Computed values

| Compound | Symmetry | System | Method | Remark | Result |
|---|---|---|---|---|---|
| B2S2O9 | C2 | - | r2SCAN+D3(BJ) | - | mh* (harmonic average over directions) 2.568 m_0 |
| ZrS2 | Fd-3m | - | PBEsol | doubtful: the gap is so narrow that the bands may be inverted | mh* (harmonic average over directions) 0.368 m_0 |
| brownmillerite Al2Ca2O5 | - | at a pressure of 8 GPa | r2SCAN | doubtful | mh* (harmonic average over directions) 1.284 m_0 |
| C8H8N2O2 | C2/c | at a pressure of 1.5 GPa | OFR2 | - | mh* (harmonic average over directions) 3.016 m_0 |
| Sr2NaKCl6 | R3 | (10-10) biaxial strain, ε = -2.4% | LDA | doubtful | mh* (harmonic average over directions) 1.516 m_0 |
| scheelite-type ZrSiO4 | - | (110) biaxial strain, ε = +1.5% | PBEsol | - | mh* (harmonic average over directions) 1.515 m_0; strain energy 5.213 meV atom⁻¹; average in-plane stress (σxx + σyy)/2 (tensile > 0) 5.969 GPa |
| LiPbSeF | P4/nmm | - | r2SCAN-L | - | mh* (harmonic average over directions) 0.817 m_0 |
| C2F3N | P21/c | at 1.5 GPa | HSE06+D3(BJ) | doubtful | mh* (harmonic average over directions) 5.564 m_0 |
| Ga2InP2As | Pmm2 | - | r2SCAN | - | mh* (harmonic average over directions) 0.181 m_0 |
| La2STeH2 | P-3m1 | +3% uniaxial strain along [1-100] | MVS | - | mh* (harmonic average over directions) 0.769 m_0 |
| Cu3Lu3SeS5 | P31m | - | r2SCAN | - | mh* (harmonic average over directions) 0.544 m_0 |
| AlSiO3 | P-31m | under uniaxial strain of -2% in the [1-100] direction | r2SCAN | - | mh* (harmonic average over directions) 0.853 m_0; strain energy 4.693 meV atom⁻¹; axial stress under uniaxial loading (tensile positive) -7.075 GPa |
| shcherbinaite (V2O5) | - | applied [001]–[010] shear of +3% | MS-PBEl | - | mh* (harmonic average over directions) 2.602 m_0 |
| ordered In0.5Al1.5O3 | C2/m | - | r2SCAN | doubtful | mh* (harmonic average over directions) 1.405 m_0 |
| C10H22Cl4Se2Sn | C2/c | at a pressure of 1 GPa | TM | doubtful | mh* (harmonic average over directions) 5.915 m_0 |
| Mg3SSeTe | Imm2 | - | BLYP+D3(BJ) | doubtful | mh* (harmonic average over directions) 0.749 m_0 |
| Hf3PtS7Se | P3m1 | - | LDA | doubtful: the gap is so narrow that the bands may be inverted | mh* (harmonic average over directions) 0.351 m_0 |
| CaO6I2 | C2/c | - | r2SCAN | doubtful | mh* (harmonic average over directions) 1.833 m_0 |
| C2H8ClN5O | P-1 | -1.5% uniaxial strain along [001] | r2SCAN+D3(BJ) | doubtful | mh* (harmonic average over directions) 3.923 m_0 |
| TiZn2Te4 | I-42m | - | LDA | doubtful: the gap is so narrow that the bands may be inverted | mh* (harmonic average over directions) 0.451 m_0 |
| TiCl2 | Fmm2 | (010) biaxial strain, ε = +0.5% | r2SCAN+rVV10 | doubtful | mh* (harmonic average over directions) 1.344 m_0 |
| Cs4RbAuO2Te | P4/mmm | - | PBEsol | doubtful | mh* (harmonic average over directions) 1.655 m_0 |
| ZrAg3KSe2S2 | Cmm2 | (001) biaxial strain, ε = +2% | AM05 | - | mh* (harmonic average over directions) 0.929 m_0 |
| Ga5N3O3 | Pmm2 | - | HLE16 | doubtful | mh* (harmonic average over directions) 3.462 m_0 |